free-standing (001) slab of tetragonal (P42/nmc) HfO2 with 6 cation layers, top and bottom surfaces each with 1 HCl added per 25 Å², Miller indices of the 3.6 × 3.6 × 5.2 Å cell; HSE06 on r2SCAN+rVV10 geometries (remark: not checked against measurements; the film left that phase as it relaxed, and what it became depends on the search; sensitive to the arrangement of H); magnitude of the vacuum-level step across the film 0.22 eV
free-standing (110) slab of tetragonal (P42/nmc) ZrO2 with 6 cation layers, top and bottom surfaces each with 4 H2O added per 26 Å², Miller indices of the 3.6 × 3.6 × 5.2 Å cell; PBEsol on r2SCAN+rVV10 geometries (remark: not checked against measurements; some molecules are loosely bound and turn easily; sensitive to the arrangement of H); magnitude of the vacuum-level step across the film 0.00 eV